Within GGA-PBEsol, a (001)-oriented surface of ordered HfTa0.5Nb0.5Ge (Immm, No. 71) (thickness t = 14.7 Å) is found to have a calculated energy band gap of 0.00 eV.
Se_{Si} in zinc orthosilicate-V (Imma, No. 74) (on 1 of 4 sublattice sites) was studied in GGA-PBEsol, where its calculated widest band gap in the vicinity of the Fermi level equals 2.389 eV and its calculated electronic gap between occupied and empty levels equals 2.389 eV. As measured, undoped Zn2SiO4 (willemite, R-3) has a band gap of 5.4 eV.
wurtzite ZnO (P63mc) was studied in HSE, where its a equals 3.250 Å and its unit cell dimension c equals 5.222 Å. In experiments on ZnO (P63mc), a = 3.24, c = 5.19 Å (wurtzite, varistor ceramic main phase, small amount of Co dissolved).
Within AM05, intermetallic La8PdSn2 (C2/m, No. 12) is found to have a near-Fermi-level density of states (DOS, window half-width ≈ 0.4 eV) of 1.134 states/eV per atom.
Within vdW-DF-cx, AgFeS2 (I-42d) is found to have a largest single-site spin moment (m_max) of 3.171 μ_B.
the strontium bismuth selenide Sr3Bi2Se6 (R-3m, No. 166) was studied in r2SCAN+D3(BJ), where its a equals 4.295 Å and its unit cell dimension c equals 61.40 Å.
Within AM05+U, In_{Cd} (next to 1 S and 3 Se) in MgCd5S2Se4 (R3, No. 146) (on 1 of 10 sublattice sites) (remark: doubtful: the moment doesn't fit the electron count, so bands are partly filled on this k-mesh) is found to have a net magnetic moment of the simulation cell (spin only) of 0.778 μ_B and a largest single-site spin moment (m_max) of 0.171 μ_B.
Pb_{Mg} in intermetallic SrMgAu5 (I-4m2, No. 119) (on 1 of 4 sublattice sites) was studied in r²SCAN, where its substitution energy E_sub equals 1.33 eV.